Calculated properties

With r2SCAN+rVV10, we obtain for a free-standing (111) film of 6 cation layers cut from polar orthorhombic (Pca21) Hf0.5Zr0.5O2 (polar axis c, Hf and Zr in alternate planes, with 1 × (OH⁻ added on the positive face and H⁺ added on the negative face), doped with 1 La for Hf and 1 interstitial H per 45 Å² cell, dopants in the outermost cation layer at the polarization's negative face) (remark: this method missed its lab check) an E_seg(La) relative to mid-slab sites (negative if the segregated site is preferred) of -2.329 eV per La.
Calculations on a free-standing rutile (P42/mnm) TiO2(110) slab with 6 cation layers ((2×1) slab cell, clean, 2 La-for-Ti substitution and 1 V_O per 38 Å² surface unit cell, dopants in the surface cation plane) with r2SCAN+rVV10 (remark: this method missed its lab check) yield an E_seg(La) relative to mid-slab sites (negative if the segregated site is preferred) of -0.470 eV per La.
Calculations on a free-standing rutile (P42/mnm) GeO2(110) slab with 6 cation layers ((2×1) slab cell, clean, 2 La-for-Ge substitution and 1 V_O per 36 Å² surface unit cell, dopants in the surface cation plane) with r2SCAN+rVV10 (remark: this method missed its lab check) yield an E_seg(La) relative to mid-slab sites (negative if the segregated site is preferred) of -1.116 eV per La.
With LDA on r2SCAN+rVV10 geometries, we obtain for a free-standing (001) slab of monoclinic (P21/c) ZrO2 with 6 cation layers (2×1, bare, 1 La for Zr and 1 interstitial H per cell (54 Å²), dopants in the topmost cation layer) (remark: the same calculation in r2SCAN+rVV10 missed its lab check) an E_seg(La) relative to mid-slab sites (negative if the segregated site is preferred) of -1.999 eV per La.